strontium gold arsenide SrAuAs (I41md), (110) slab, 12.4 Å film
functional: PBEsol+D3(BJ)
ionisation energy: 3.76 eV

Pb4SnTe5 (Immm), (100) surface, 9.1 Å film
functional: DFT-LDA
ionisation energy: 4.78 eV

AmOCl (americium oxychloride) (P4/nmm), (100) slab, 3.9 Å film
functional: HSEsol
ionisation energy: 6.17 eV

ZnSe (zinc selenide) (P42/mnm), (101) slab, 10.4 Å film
functional: TM
ionisation energy: 5.79 eV
observed: ZnSe (phase not stated): ionisation energy 6.82 eV (photothreshold)

rubidium sodium manganese oxide Rb2NaMnO4 (P21/m), (010) slab, 11.9 Å film
functional: DFT (r2SCAN)
ionisation energy: 3.90 eV

Ag2SbS3 (Imm2), (100) surface, 9.2 Å film
functional: DFT-LDA
ionisation energy: 5.74 eV

lithium calcium antimonide LiCaSb (Pnma), (001) slab, 8.2 Å film
functional: DFT (r2SCAN)
ionisation energy: 3.00 eV

gallium aluminum arsenide GaAl2As3 (P3m1), (11-20) slab, 8.0 Å film
functional: PBEsol+D3
ionisation energy: 5.17 eV

ZrTeHI (R3m), nanosheet, 2 layers
functional: HSE06+D3(BJ)
remark: doubtful
ionisation energy: 3.61 eV

lithium strontium arsenide LiSrAs (Pnma), (010) slab, 11.2 Å film
functional: DFT-LDA
ionisation energy: 3.26 eV

La4N2O3 (C2/m), (010) surface, 3.7 Å film
functional: DFT-LDA
ionisation energy: 3.14 eV

(10-10) GaSiO3 surface (P-31m), 8.1 Å film
functional: DFT (r2SCAN)
ionisation energy: 7.74 eV